We ran r2SCAN on HSE06 geometries on a N vacancy in aluminum nitride (AlN) (charge 0, spin 1/2, about Cs symmetry) and found that its N↑ − N↓ summed over all Al atoms is 0.71 electrons and its N↑ − N↓ summed over all N atoms is 0.29 electrons.
When a pair made of a Cl-for-O substitution and an Al vacancy in alpha-alumina (R3̄c) (charge -1, spin 1/2, about C1 symmetry) is calculated with DFT-HSE06, the N↑ − N↓ summed over all Al atoms is -0.01 electrons, the N↑ − N↓ summed over all Cl atoms is 0.06 electrons and the N↑ − N↓ summed over all O atoms is 0.95 electrons.